{"formula": "KBiSSe", "sg": "R3m", "xc": "PET-OMAD-S+D3(BJ) (machine-learned potential)", "formation energy from the elements [eV per atom]": -0.88}
{"formula": "monoclinic Rh7Al3", "sg": "No. 12", "xc": "r²SCAN-L", "remark": "doubtful: it includes the strain energy of another functional's geometry", "formation energy from the elements [eV per atom]": -0.58}